DFT results

Calculations on Al(N(CH3)3) adsorbed on Rh(111) precovered with 11.9 AlF per nm² (supercell area of 1.01 nm²) with rev-vdW-DF2 (remark: the layer rearranges into a higher form than its reference, and a lower one may exist; the search may have missed a lower arrangement of the layer) yield a q$_{ads}$ (Bader) of 1.16 e, a ΔΦ$_{ads}$ of -0.52 eV and a highest harmonic vibrational frequency of the adsorbate of 3114 1/cm.